Calculated properties

We ran r²SCAN on a (11-20)-oriented CuKTe surface (No. 187) (film thickness 19.7 Å) and found that its IP is 3.6 eV. When Ru substituting for Ir in Zr5Ir3 (P63/mcm) (1 in 12) is calculated with HSE (remark: doubtful: it includes the strain energy of another functional's geometry), the substitutional energy is 0.9 eV. We ran r²SCAN on a Cl-on-Se substitution (site 2 of 2) in La4SbSe3 (No. 47) (on 1 of 12 sublattice sites) and found that its length of lattice vector a is 4.402 Å, its b-axis length is 6.231 Å, its lattice constant c is 8.794 Å, its mean distance between the dopant and its 6 nearest neighbours is 3.197 Å and its relative change in volume per atom is -0.248 %. When a neutral vacancy on the Zn sublattice in AlZnCa6 (No. 12) (32-atom supercell) is calculated with HSE12s, the electronic DOS in a window of about ±0.4 eV centered on the Fermi energy is 0.713 states/eV per atom. When a neutral Al vacancy (site 1 of 3) in Ca2PdZn3Al4 (P-4m2) (30-atom cell) is calculated with GGA-PBEsol, the electronic DOS in a window of about ±0.4 eV centered on the Fermi energy is 0.490 states/eV per atom. We ran SOGGA on a (1 0 1)-oriented InPd2Pu2 surface (No. 127) (film thickness 6.9 Å) (remark: not the ground state) and found that its net spin moment is 2.3 μB per atom. We ran HSEsol on a (1 1 0)-oriented CuAgScY surface (No. 99) (film thickness 9.5 Å) and found that its electronic DOS in a window of about ±0.2 eV centered on the Fermi energy is 0.696 states/eV per atom. When a neutral vacancy on the Sb sublattice in SnCsSb (No. 12) (36-atom host supercell, chemical potentials taken from the elemental phases) is calculated with r²SCAN, the ΔEf is 1.0 eV.